* O vacancy near the interface of SiO2 on Si3N4 (model 2), 2.2 Å into the amorphous SiO2 from interface 1, at a site bonded to 2 Si: HISS (remark: one site in one model; the same calculation in HSE06 missed its lab check) ε(+2/0) − E<sub>VBM</sub>, a-Si<sub>3</sub>N<sub>4</sub> 0.71 eV, ε(0/-1) − E<sub>VBM</sub>, a-Si<sub>3</sub>N<sub>4</sub> 4.73 eV